## (11$\bar{2}$0)-oriented LiCrSe$_{2}$ surface (P$\bar{3}$m1), thickness t = 10.9 Å
HISS results
IP: 6.05 eV

## LaAuZnAs2 (P3m1), (11-20) surface, 6.5 Å film
r2SCAN+SOC results
IP: 4.16 eV

## InGaSTe (R3m), nanosheet, 2-layer
HSE06+D3 results
remark: doubtful
IP: 6.41 eV

## (0 0 1)-oriented BeP$_{2}$ surface (P4$_{1}$2$_{1}$2), thickness t = 8.5 Å
DFT-PBEsol results
IP: 5.45 eV

## rhombohedral Bi$_{2}$Te$_{3}$ (R$\bar{3}$m), nanosheet, 3-layer
DFT-HSE06 results
IP: 5.36 eV
expt.: Bi2Te3 (R-3m): ionisation energy 5.3 eV (photoemission threshold)

## (11$\bar{2}$0)-oriented ordered In$_{0.6}$Al$_{0.4}$Sb surface (R3m), thickness t = 9.0 Å
TPSS results
IP: 4.73 eV

## (0 1 0)-oriented PbSnSTe surface (Cm), thickness t = 8.6 Å
r2SCAN+rVV10 results
IP: 4.66 eV

## YbCuSb (P63mc), (11-20) surface, 4.5 Å film
DFT-PBEsol results
remark: doubtful
IP: 3.47 eV

## Hg3S2Se (Cmc21), (010) surface, 7.3 Å film
DFT-r2SCAN results
IP: 5.74 eV

## (1 1 0)-oriented ZnV$_{2}$O$_{6}$ surface (Amm2), thickness t = 7.4 Å
vdW-DF-cx results
IP: 7.72 eV

## MgPSe$_{3}$, tellurium on the selenium site (TeSe) in a sheet, sublattice concentration 1/24
DFT-r2SCAN results
IP: 6.16 eV

## MgAl2GeN4 (I-42m), (100) surface, 6.8 Å film
DFT-r2SCAN results
IP: 6.00 eV

## (1 0 0)-oriented LuHOSe surface (P2$_{1}$/m), thickness t = 10.1 Å
DFT-r2SCAN results
IP: 5.43 eV

## (0 0 1)-oriented SrHN surface (Cmcm), thickness t = 13.6 Å
optB88-vdW results
IP: 2.92 eV

## (0 1 0)-oriented Ba$_{2}$BiSbO$_{6}$ surface (C2/m), thickness t = 12.0 Å
DFT-r2SCAN results
IP: 5.23 eV

## (1 0 0)-oriented Cu$_{2}$InAlTe$_{4}$ surface (I$\bar{4}$2m), thickness t = 12.2 Å
DFT-PBEsol results
IP: 4.52 eV

## (0 1 0)-oriented MgY$_{2}$F$_{8}$ surface (C2/m), thickness t = 10.5 Å
mBEEF results
IP: 8.98 eV

## (0 1 0)-oriented InAl$_{2}$Sb$_{3}$ surface (Imm2), thickness t = 20.0 Å
DFT-r2SCAN results
IP: 4.93 eV

## Mg$_{2}$SeI$_{2}$ (P$\bar{3}$m1), nanosheet, 3-layer
optB86b-vdW results
IP: 6.23 eV

## IrAsTe (P213), (001) surface, 15.4 Å film
DFT-r2SCAN results
IP: 5.05 eV

## Mo2S3Te (C2/m), sheet, 2 layers
r2SCAN+D3(BJ)-ATM results
IP: 6.06 eV

## (1 1 0)-oriented SrAuAs surface (I4$_{1}$md), thickness t = 4.6 Å
DFT-HSE06 results
IP: 3.76 eV

## Pb4Se3Te (Imm2), (100) surface, 6.2 Å film
DFT (LDA) results
IP: 4.67 eV

## (11$\bar{2}$0)-oriented LiBa$_{2}$AgP$_{2}$ surface (P$\bar{6}$m2), thickness t = 11.1 Å
N12 results
IP: 2.95 eV